Sc10C5Sb4HF [P3m1]; DFT-r2SCAN; cell volume per atom: 16.4 Å3/atom
rhombohedral Ag6Al10B [R3m]; DFT-r2SCAN; cell volume per atom: 15.8 Å3/atom
NiGaF7 [Pmma], (001) surface; HSE06, as a correction to r2SCAN+rVV10; IP (HSE06): 11.69 eV; depth of the HSE06 conduction band minimum below the vacuum level: 9.13 eV
orthorhombic CsAg2Te2 [Pnma]; DFT-r2SCAN; mass density: 6.21 g/cm3; energy relative to the most stable decomposition products: 58 meV atom⁻¹; total density of states (TDOS) at EF: 0.59 per eV per atom